Simulation summary

TM run on Cs2IKO (P4/mmm, no. 123) finished: average electron effective mass = 0.35 m_e
PBE0 run on Al2S3 (Imm2) finished: calculated band gap = 3.78 eV; vs measured: Al2S3 (α, P61): band gap = 4.1 eV (300 K)
BEEF-vdW run on RuAuO3 (Pmmm) finished: average volume per atom = 12.5 Å^3/atom
HSE06 run on TiRhPtAl (I-4m2), on the lattice of TiCoPtAl (remark: without LO-TO splitting) finished: top zone-centre optical mode = 375 cm^-1